Computed values

## Cd2Zn4STe2Se3 (Cm)
HSE06 results
energy of mixing from Cd2Zn4STe5 and Cd2Zn4SSe5 in the Cm structure: 4.749 meV/atom